{"compound": "Cd3Hg3S4Te2", "space_group": "No. 156", "system": "Bi_Te defect (site 1 of 2), 1/6 substitution", "method": "DFT-PBEsol", "substitutional energy [eV]": 1.1}
{"compound": "K2PbSSe", "space_group": "No. 2", "system": "neutral S_Se defect, 30-atom supercell, elemental reference states", "method": "LAK", "remark": "doubtful: it includes the strain energy of another functional's geometry", "formation energy [eV]": -0.1}